Calculated properties

optB88-vdW//rev-vdW-DF2 predicts that CH2OH adsorbed on Ru(10-15) precovered with 1.2 dmpd per nm² (1.69 nm² cell, dmpd: 2,4-dimethylpentadienyl) (remark: the same calculation in rev-vdW-DF2 missed its lab check on clean surfaces; the clean surface's cell may differ in width) has a change in adsorption energy from the clean surface (positive if weaker) of 0.07 eV.
optB88-vdW//rev-vdW-DF2 gives Rh(EtCp)(chd) adsorbed on Rh(111) precovered with 7.6 O per nm² (1.57 nm² cell, chd: 1,3-cyclohexadiene) (remark: the same calculation in rev-vdW-DF2 missed its lab check on clean surfaces; the layer rearranges into a lower form than its reference; includes a transfer of charge that depends on the cell, and is probably overstated; the layer has a lower arrangement that the search missed; the search may have missed a lower arrangement of the layer; it binds differently on the clean surface) a change in adsorption energy from the clean surface (positive if weaker) of 0.00 eV.
RPBE//rev-vdW-DF2 predicts that MoOF4 adsorbed on Mo(110) precovered with 10.7 F per nm² (1.12 nm² cell) (remark: the same calculation in rev-vdW-DF2 missed its lab check on clean surfaces; the layer rearranges into a higher form than its reference, and a lower one may exist; an adsorbed state may be short-lived; it may split as it lands; the layer has a lower arrangement that the search missed) has a change in adsorption energy from the clean surface (positive if weaker) of 1.47 eV.
optB88-vdW//rev-vdW-DF2 gives Al(CH3CH(CH2)CH3)3 adsorbed on Al/Ni-terminated NiAl(110) precovered with 1.2 iPr-dad per nm² (1.64 nm² cell, iPr-dad: 1,4-diisopropyl-1,4-diazabutadiene) (remark: the same calculation in rev-vdW-DF2 missed its lab check on clean surfaces; an adsorbed state may be short-lived; it binds differently on the clean surface) a change in adsorption energy from the clean surface (positive if weaker) of 0.13 eV.
rev-vdW-DF2 gives RuCl2(CO)3 adsorbed on Ru/Si-terminated CsCl-type RuSi(110) precovered with 4.1 I per nm² (supercell area of 0.97 nm²) (remark: this method missed its lab check on clean surfaces; it binds differently on the clean surface) a change in adsorption energy from the clean surface (positive if weaker) of 1.38 eV.
RPBE//rev-vdW-DF2 gives Ir(EtCp)(chd) adsorbed on Ir(111) precovered with 5.6 NH per nm² (1.61 nm² cell, chd: 1,3-cyclohexadiene) (remark: the same calculation in rev-vdW-DF2 missed its lab check on clean surfaces; the layer rearranges into a lower form than its reference; the search may have missed a lower arrangement of the layer; it binds differently on the clean surface) a change in adsorption energy from the clean surface (positive if weaker) of -0.05 eV.
rev-vdW-DF2 gives SiH3N(CH3)2 adsorbed on Si-terminated NbSi2(10-12) precovered with 5.2 I per nm² (supercell area of 1.53 nm²) (remark: this method missed its lab check on clean surfaces; an adsorbed state may be short-lived; it may split as it lands; it binds differently on the clean surface) a change in adsorption energy from the clean surface (positive if weaker) of 0.96 eV.
RPBE//rev-vdW-DF2 gives SiHCl3 adsorbed on Ni/Si-terminated NiSi(111) precovered with 0.6 iPr-dad per nm² (1.54 nm² cell, iPr-dad: 1,4-diisopropyl-1,4-diazabutadiene) (remark: the same calculation in rev-vdW-DF2 missed its lab check on clean surfaces; the clean surface's cell may differ in width) a change in adsorption energy from the clean surface (positive if weaker) of -0.05 eV.
rev-vdW-DF2 gives SiH3CH3 on Co/Si-terminated CoSi(100) with 3.4 preadsorbed CH2CHCH2 per nm² (supercell area of 1.17 nm²) (remark: this method missed its lab check on clean surfaces; the layer rearranges into a higher form than its reference, and a lower one may exist; it may split as it lands) a change in adsorption energy from the clean surface (positive if weaker) of 0.52 eV.